Simulation summary

Calculations on the reaction AsH2C(CH3)3(g) → AsHC(CH3)3* + H* (dissociative adsorption) at the two atoms of one dimer (bare Si and bare Si) on otherwise Cl-terminated Si(001)-(2×1) (computational cell spanning 2.36 nm^2) with r2SCAN+rVV10 yield a change in the cell's outward dipole (at the transition state, from the surface before the step) of 0.76 e Å, a Hirshfeld charge of the reacting As atom (at the transition state) of 0.21 e, a Hirshfeld charge of the reacting H atom (at the transition state) of -0.02 e and a change in the cell's outward dipole (with the products adsorbed, from the surface before the step) of 0.36 e Å.